Simulation summary

When the (10-10) surface plane of trigonal Pd2NiSb6 (P-31m) (17.2-Å-thick slab) is calculated with PBEsol, the density of states within about 0.2 eV of the Fermi level is 0.534 states/eV per atom. We ran SOGGA on a neutral O interstitial in ScHf2Pt9 (P4/mmm) (24-atom cell) and found that its density of states within about 0.4 eV of the Fermi level is 0.451 states/eV per atom. When tetragonal Ti4MoWP4 (P4/m) is calculated with PBEsol, the density of states within about 0.4 eV of the Fermi level is 0.595 states/eV per atom, the shear modulus (Hill average) is 111.8 GPa, the Young's modulus (Hill average) is 281.6 GPa, the highest zone-centre vibration of the computed cell is 402.9 cm⁻¹, the energy of mixing from Ti2WP2 and Ti2MoP2 in the P4/mbm structure is -0.894 meV/atom and the Poisson's ratio (Hill average) is 0.260. When monoclinic CdHgSe2 (C2/c) is calculated with r2SCAN, the mean electron mass is 0.34 m_e. When a two-dimensional structure of orthorhombic MgSn2O3 (Pmmn) (N = 2 layers) is calculated with rev-vdW-DF2, the ionization energy is 4.55 eV. When FeInGaO4 (Imma) is calculated with r2SCAN, the lattice constant a is 5.991 Å, the lattice constant b is 6.253 Å and the lattice constant c is 8.611 Å. We ran PBEsol on tetragonal ThOsSi3 (I4mm) and found that its density of states within about 0.4 eV of the Fermi level is 0.386 states/eV per atom. We ran PBEsol on monoclinic NaLiMg4In2Se8 (Pm) and found that its energy of formation is -0.98 eV/atom. We ran LDA on a Bi dopant on a Ge site (Bi_{Ge}) (next to 5 Ge, 2 Ta and 3 W) in orthorhombic Ta2WGe6 (C222) (substitution level 1/24) (remark: doubtful: it includes the strain energy of another functional's geometry) and found that its substitution energy is 2.48 eV. We ran SCAN+rVV10 on Z-phase TaCrN (P4/nmm) and found that its density of states within about 0.4 eV of the Fermi level is 0.333 states/eV per atom. We ran r2SCAN on the (001) surface plane of orthorhombic NbAu2 (Cmcm) (12.0-Å-thick slab) and found that its work function is 4.85 eV. We ran HSE06 on monoclinic AuAsO3 (C2/m) and found that its mean electron mass is 0.35 m_e. We ran r2SCAN on a neutral P interstitial (P_{i}) in tetragonal Al5P4Sb (I-4) (40-atom supercell) and found that its net spin moment of the cell is 1 μB and its largest spin moment on one atom is 0.289 μB. When the (110) surface plane of Heusler Zr2TiAl (4.8-Å-thick slab) is calculated with r2SCAN, the density of states within about 0.2 eV of the Fermi level is 1.066 states/eV per atom, the spin polarisation near the Fermi level is 18.91 % and the largest spin moment on one atom is 1.489 μB. We ran r2SCAN on monoclinic Al5GaP2As4 (C2) and found that its mean distance from Al to its 6 nearest neighbours is 2.599 Å and its mean distance from Ga to its 6 nearest neighbours is 2.631 Å. When a neutral F interstitial (F_{i}) in trigonal InGaAlSb3 (P3m1) (relative to the pure elements, supercell of 36 atoms) is calculated with r2SCAN, the defect formation energy is -3.32 eV. We ran r2SCAN on HfVSn2O8 (Immm) and found that its net moment is 0.08 μB/atom. We ran HSE06 on a film, in (0001) orientation, of Sc4Pd2Ag (slab thickness of about 15 Å, indexed in the ordered cell, Sc atoms nearest the surface replaced with Lu) and found that its work function is 2.58 eV. When an Ir dopant on an In site (Ir_{In}) in cubic Nb3In (Pm-3n) (substitution level 1/8) is calculated with r2SCAN+SOC (remark: doubtful), the substitution energy is -1.76 eV. When a Cd dopant on an Ag site (Cd_{Ag}) in tetragonal Ag2HgO4 (I41/a) (substitution level 1/8) is calculated with PBEsol, the net spin moment of the cell is 0.927 μB and the largest spin moment on one atom is 0.158 μB. When La2C2N4ClF (Pm) is calculated with AM05, the energy of formation is -1.57 eV/atom. When a Cl dopant on a Se site (Cl_{Se}) (site 1 of 2) in orthorhombic BeZnSe2 (Pna21) (substitution level 1/16) is calculated with r2SCAN+D3(BJ) (remark: doubtful: it includes the strain energy of another functional's geometry), the substitution energy is 1.71 eV. We ran LDA on a Cu dopant on a Mn site (Cu_{Mn}) in CrB-type MnB (substitution level 1/12) and found that its density of states within about 0.4 eV of the Fermi level is 0.758 states/eV per atom, its spin polarisation near the Fermi level is 21.78 %, its net spin moment of the cell is 16.49 μB and its largest spin moment on one atom is 1.777 μB. When tetragonal Zr5Ti2N7 (I4/mmm) is calculated with HSE06, the density of states within about 0.4 eV of the Fermi level is 0.318 states/eV per atom. We ran TM on a neutral Pd-on-Sc antisite defect (Pd_{Sc}) (8-fold site) in tetragonal Sc4PdGa3 (P4/mmm) (relative to the pure elements, supercell of 32 atoms) (remark: doubtful: it includes the strain energy of another functional's geometry) and found that its defect formation energy is 0.27 eV. We ran PET-MAD-S 1.6 (machine-learned potential) on monoclinic La2AgSi (P21/m) (remark: without LO-TO splitting) and found that its top optical phonon is 200 cm-1. When a Pt dopant on an Ir site (Pt_{Ir}) (site 1 of 4) in tetragonal Sc2HfIr9 (P4/mmm) (substitution level 1/18) is calculated with r2SCAN, the substitution energy is -0.42 eV. When FeSO4 (Pmn21) is calculated with PBEsol (remark: not the ground state), the largest spin moment on one atom is 3.458 μB. As measured, FeSO4 (orthorhombic, Cmcm) has an ordered moment of 4.1 μB (for Fe, 4.2 K). We ran LDA on a Sb dopant on a Sn site (Sb_{Sn}) in trigonal Sc3Pd2NiSn3 (P31m) (substitution level 1/9) and found that its density of states within about 0.4 eV of the Fermi level is 0.434 states/eV per atom. When a Zn dopant on a Ge site (Zn_{Ge}) in tetragonal CaPtGeSi2 (I4mm) (substitution level 1/9) is calculated with r2SCAN, the substitution energy is 0.32 eV. When cubic Cr12SnSi3 (Fm-3) is calculated with r2SCAN+rVV10, the volume is 11.7 Å³/atom. When a Sr dopant on an Y site (Sr_{Y}) (15-fold site) in hexagonal Y5As3 (P63/mcm) (substitution level 1/20) is calculated with PBEsol, the substitution energy is 0.79 eV.